Compound, Symmetry, Case, Method, Remark, Surface energy [J/m2]
BeLaB₃O₇(110) surface, No. 7, -, r²SCAN, -, 1.27
double perovskite Ca₃TeO₆(100) surface, -, -, r²SCAN, -, 1.41
barium bismuth telluride (Ba₄Bi₂Te), No. 122, (213) surface plane, r²SCAN+rVV10, -, 0.61
In₄CdCaSe₄S₄(310) surface, No. 216, -, r²SCAN+rVV10, -, 0.52
La₃GeTe₂(010) surface, No. 70, -, r²SCAN+rVV10, -, 0.68
lanthanum manganese nitride (La₂MnN₃), No. 71, (011) surface plane, r²SCAN+rVV10, may be polar, 1.46
AgCaSrIO₆(101) surface, No. 7, -, r²SCAN, -, 0.79
lithium beryllium antimonide (LiBeSb), No. 186, (0001) surface plane, r²SCAN+rVV10, -, 0.65
Ca₂ZnAlO₇P(111) surface, No. 4, -, r²SCAN, -, 1.02
Ni₆IrZn₃Ga₂ intermetallic, No. 1, "(001) surface plane, spin-paired calculation", r²SCAN, -, 1.57
NbCsTeO₆(210) surface, No. 91, -, r²SCAN, -, 0.99
lead indium sulfide (PbIn₂S₄), No. 62, (301) surface plane, r²SCAN+rVV10, -, 0.63
GeIr₄Te₇(123̄2) surface, No. 146, -, r²SCAN, -, 0.75
Zr₄ON₃(201) surface, No. 65, -, r²SCAN, -, 1.53
tetragonal CaTiO3, I4/mcm, (100) surface, r²SCAN+rVV10, -, 1.37
AlNaGeO₄(211) surface, No. 82, -, r²SCAN, may be polar, 1.40
ordered Hf₀.₅Zr₀.₅Fe₂Si(101) surface, No. 123, spin-paired calculation, r²SCAN, may be polar, 3.13
calcium ruthenium oxide (Ca₂RuO₄), No. 55, (201) surface plane, r²SCAN, -, 0.98
Mn₃As₂O₈(210) surface, No. 212, -, r²SCAN, may be polar, 0.68
Pt7GaO15F, R3, (02-21) surface, r²SCAN, -, 1.63
SrAs₂O₆(101̄2) surface, No. 193, -, r²SCAN, -, 0.75
Li₂H₄TeO₆(111) surface, No. 15, -, r²SCAN+rVV10, -, 0.63
scandium zirconium germanide (ScZr₂Ge₃), No. 63, (001) surface plane, r²SCAN, -, 1.35
Hf₂Zr₄AgHg intermetallic, No. 47, (001) surface plane, r²SCAN+rVV10, -, 2.11
ruthenium silicide (RuSi), No. 62, (010) surface plane, r²SCAN, -, 2.24
ArXe₃₅(112̄1) surface, No. 187, -, r²SCAN+rVV10, -, 0.07
strontium tin selenide (SrSnSe₂), No. 14, (100) surface plane, r²SCAN+rVV10, -, 0.44
FeSb₈B₇F₆₄(111̄) surface, No. 6, -, r²SCAN+rVV10, -, 0.19
Hf₂ON₂(110) surface, No. 62, -, r²SCAN, -, 1.04
bismuth manganese indium oxide (Bi₂Mn₃InO₁₁), No. 201, (110) surface plane, r²SCAN, -, 0.96
BaSc₄Ir₃Zn intermetallic, No. 129, (001) surface plane, PBEsol, -, 0.21
Ca₈Ga₁₂O₂₇(123̄2) surface, No. 160, -, r²SCAN, -, 1.14